CsRb2TcO4 (I-4); HSE (remark: doubtful: two programs disagree under PBEsol); ⟨d⟩ from the Tc site to its 4 NNs 1.796 angstrom